{"compound": "HfO2", "space_group": "Pca21", "system": "vacancy of Hf next to a vacancy of O, charge -3, spin 1/2, on the O site with 3 Hf at a mean 2.10 Å, about C1 symmetry, nucleus: O with 4 Hf at 2.07 to 2.25 Å, 5.41 Å from the atom with the most spin", "method": "DD-PBE0 on HSE06 geometries", "remark": "the electron may be partly the host's own", "Fermi contact hyperfine coupling a_iso of ¹⁷O [MHz]": -15.8, "electron–nuclear dipolar coupling constant T for ¹⁷O (A∥ = A_iso + 2T) [MHz]": -1.98, "oxygen-17 quadrupole coupling constant (QCC) [MHz]": -1.27, "Voronoi spin population of the atom [electrons]": 0.014}
{"compound": "alpha-quartz SiO2", "space_group": "P3221", "system": "As-F pair (As_Si–F_O), charge -1, spin 1/2, about C1 symmetry, nucleus: O with 2 Si at 1.60 to 1.61 Å, 3.45 Å from the atom with the most spin", "method": "PBEsol on HSE06 geometries", "remark": "this charge is never the stable one", "Fermi contact hyperfine coupling a_iso of ¹⁷O [MHz]": -10.8, "electron–nuclear dipolar coupling constant T for ¹⁷O (A∥ = A_iso + 2T) [MHz]": -0.86, "oxygen-17 quadrupole coupling constant (QCC) [MHz]": -5.08, "Voronoi spin population of the atom [electrons]": 0.020}
{"compound": "theta-Al2O3", "space_group": "C2/m", "system": "vacancy of Al, charge +1, spin 1, on the Al site with 4 O at a mean 1.77 Å, about C1 symmetry, nucleus: O with 4 Al at 1.80 to 2.04 Å, 2.63 Å from the atom with the most spin", "method": "PBEsol on HSE06 geometries", "remark": "the state is in doubt", "Fermi contact hyperfine coupling a_iso of ¹⁷O [MHz]": -2.36, "electron–nuclear dipolar coupling constant T for ¹⁷O (A∥ = A_iso + 2T) [MHz]": -3.85, "oxygen-17 quadrupole coupling constant (QCC) [MHz]": -0.88, "Voronoi spin population of the atom [electrons]": 0.045}
{"compound": "monoclinic ZrO2", "space_group": "P21/c", "system": "Cu on Zr's site, charge +2, spin 3/2, about C1 symmetry, nucleus: O with 2 Zr at 2.08 to 2.11 Å and 1 O at 2.28 Å, 2.73 Å from the atom with the most spin", "method": "r2SCAN on HSE06 geometries", "remark": "a lower, rearranged state exists; the ground state is unsure; in a test radical the isotropic part was over 25% off the all-electron value", "Fermi contact hyperfine coupling a_iso of ¹⁷O [MHz]": -28.9, "electron–nuclear dipolar coupling constant T for ¹⁷O (A∥ = A_iso + 2T) [MHz]": -35.4}